Sr2Bi2O5 (space group P21/m) by r²SCAN → elastic constant (C44) 23.5 GPa, elastic constant (C55) 22.8 GPa, elastic constant (C66) 31.5 GPa, elastic constant (C15) -1.2 GPa, elastic constant (C25) -2.2 GPa, elastic constant (C35) -7.9 GPa
GdCu2O4 (space group I41/a) by r²SCAN → elastic constant (C16) 26.2 GPa
La3Mg7Rh4 (space group C2/m) by r²SCAN → elastic constant (C46) 10.2 GPa
monoclinic Mg$_{3}$Mn$_{4}$S$_{8}$ (space group C2/m) by r²SCAN → elastic constant (C11) 130 GPa, elastic constant (C12) 43.3 GPa, elastic constant (C13) 40.2 GPa, elastic constant (C22) 130 GPa, elastic constant (C23) 41.5 GPa, elastic constant (C33) 130 GPa
La2MgIr4Ga3 (space group P-4m2) by r²SCAN → elastic constant (C11) 192 GPa, elastic constant (C12) 82.2 GPa, elastic constant (C13) 115 GPa, elastic constant (C33) 181 GPa, elastic constant (C44) 32.7 GPa, elastic constant (C66) 44.0 GPa
HfTi2Ni3PdAs4 (space group Pm) by r²SCAN → elastic constant (C46) -1.0 GPa
tetragonal Hg$_{2}$SnSiP$_{4}$ (space group I$\bar{4}$) by r²SCAN → elastic constant (C11) 108 GPa, elastic constant (C12) 54.9 GPa, elastic constant (C13) 59.2 GPa, elastic constant (C33) 103 GPa, elastic constant (C44) 50.3 GPa, elastic constant (C66) 48.9 GPa
rhombohedral MnAl$_{2}$Sb$_{2}$(PO$_{4}$)$_{6}$ (space group R$\bar{3}$) by r²SCAN+U → elastic constant (C11) 161 GPa, elastic constant (C12) 12.8 GPa, elastic constant (C13) 82.1 GPa, elastic constant (C33) 172 GPa, elastic constant (C44) 61.0 GPa, elastic constant (C14) -9.3 GPa
tetragonal PdB$_{2}$O$_{4}$ (space group I$\bar{4}$2d) by r²SCAN → elastic constant (C11) 420 GPa, elastic constant (C12) 108 GPa, elastic constant (C13) 108 GPa, elastic constant (C33) 362 GPa, elastic constant (C44) 112 GPa, elastic constant (C66) 87.8 GPa
monoclinic Y$_{2}$ScZrP$_{4}$ (space group P2/m) by r²SCAN → elastic constant (C44) 89.8 GPa, elastic constant (C55) 89.6 GPa, elastic constant (C66) 72.7 GPa, elastic constant (C15) -22.9 GPa, elastic constant (C25) 22.6 GPa, elastic constant (C35) -0.6 GPa
orthorhombic Mn$_{7}$SbO$_{8}$(AsO$_{4}$) (space group Imma) by r²SCAN+U → elastic constant (C11) 218 GPa, elastic constant (C12) 89.3 GPa, elastic constant (C13) 108 GPa, elastic constant (C22) 227 GPa, elastic constant (C23) 103 GPa, elastic constant (C33) 173 GPa
orthorhombic V$_{2}$O$_{2}$(AsO$_{4}$) (space group P2$_{1}$2$_{1}$2$_{1}$) by r²SCAN+U → elastic constant (C11) 214 GPa, elastic constant (C12) 100 GPa, elastic constant (C13) 78.3 GPa, elastic constant (C22) 213 GPa, elastic constant (C23) 76.0 GPa, elastic constant (C33) 196 GPa
B2 ScRu (space group Pm-3m) by r²SCAN → elastic constant (C11) 267 GPa, elastic constant (C12) 94.4 GPa, elastic constant (C44) 43.2 GPa
beta-BiI (space group C2/m) by r²SCAN+rVV10 → elastic constant (C44) 2.5 GPa, elastic constant (C55) 8.8 GPa, elastic constant (C66) 12.9 GPa, elastic constant (C15) 1.7 GPa, elastic constant (C25) 2.3 GPa, elastic constant (C35) -5.9 GPa
La2AuAs2O (space group C2/m) by r²SCAN (remark: elastically unstable) → elastic constant (C11) 109 GPa, elastic constant (C12) 52.2 GPa, elastic constant (C13) 39.6 GPa, elastic constant (C22) 173 GPa, elastic constant (C23) 68.3 GPa, elastic constant (C33) 169 GPa
LaCo2GaN (space group Cmcm) by r²SCAN → elastic constant (C44) 55.6 GPa, elastic constant (C55) 87.4 GPa, elastic constant (C66) 65.4 GPa
trigonal BiMgTeO$_{6}$ (space group P$\bar{3}$1c) by r²SCAN → elastic constant (C11) 249 GPa, elastic constant (C12) 94.3 GPa, elastic constant (C13) 95.5 GPa, elastic constant (C33) 192 GPa, elastic constant (C44) 94.7 GPa, elastic constant (C15) 14.6 GPa
In2CrTiF8 (indium chromium titanium fluoride) (space group #2) by r²SCAN+U+rVV10 → elastic constant (C45) -0.6 GPa, elastic constant (C46) 0.2 GPa, elastic constant (C56) -4.2 GPa
InSiS3 (space group C2/m) by r²SCAN+rVV10 → elastic constant (C44) 16.5 GPa, elastic constant (C55) 18.5 GPa, elastic constant (C66) 15.1 GPa, elastic constant (C15) -14.9 GPa, elastic constant (C25) -8.0 GPa, elastic constant (C35) 3.1 GPa
tetragonal LiGeBS$_{4}$ (space group I$\bar{4}$) by r²SCAN → elastic constant (C16) -4.5 GPa
tetragonal ScMgZr$_{2}$N (space group P4/mmm) by r²SCAN → elastic constant (C11) 248 GPa, elastic constant (C12) 75.0 GPa, elastic constant (C13) 61.1 GPa, elastic constant (C33) 201 GPa, elastic constant (C44) 86.8 GPa, elastic constant (C66) 75.4 GPa
orthorhombic Sr$_{2}$SnSe$_{3}$F$_{2}$ (space group Pnma) by r²SCAN → elastic constant (C44) 27.5 GPa, elastic constant (C55) 20.4 GPa, elastic constant (C66) 30.5 GPa
monoclinic Er$_{3}$NiSi$_{3}$ (space group C2/m) by r²SCAN → elastic constant (C44) 83.7 GPa, elastic constant (C55) 61.6 GPa, elastic constant (C66) 75.5 GPa, elastic constant (C15) -3.2 GPa, elastic constant (C25) 2.9 GPa, elastic constant (C35) 1.2 GPa
monoclinic Ge$_{5}$SeS$_{4}$ (space group C2/m) by r²SCAN → elastic constant (C44) 43.8 GPa, elastic constant (C55) 56.1 GPa, elastic constant (C66) 66.7 GPa, elastic constant (C15) -9.8 GPa, elastic constant (C25) -17.7 GPa, elastic constant (C35) 20.5 GPa